B1 zirconium mononitride, substitutional vanadium on the zirconium site, with 3.7% vanadium; r2SCAN meta-GGA; density of states within about 0.4 eV of the Fermi level: 0.305 states/eV per atom; spin polarisation near the Fermi level: 0.64 %; net spin moment of the cell: 1.609 μB; largest spin moment on one atom: 1.999 μB